Calculated properties

We ran r²SCAN+rVV10 on CaLu2Te4 in C2/m and found that its formation energy is -1.64 eV per atom. We ran r²SCAN+rVV10 on LaNaTe4 in #125 and found that its formation energy is -1.11 eV per atom. When Cl4Mn3Te in #166 is calculated with r²SCAN+U+rVV10, the calculated band gap is 1.68 eV. We ran r²SCAN+rVV10 on FeI4K in #125 and found that its lead of parallel spins over the best other order is -35 meV per magnetic atom. We ran r2SCAN on CaCdNaPt2 in #47 and found that its density is 8.70 g/cm³, its cohesive energy is 3.74 eV/atom and its states at Fermi level is 0.28 per eV per atom. When Au3In8Tl in #221 is calculated with r2SCAN, the formation energy is -0.19 eV per atom. When CoHMoNaO5 in #9 is calculated with PBE0, the band gap by PBE0 is 4.41 eV. We ran HSE06 on Fe3Ga2Ge3 in #118 and found that its calculated least direct gap is 0.36 eV.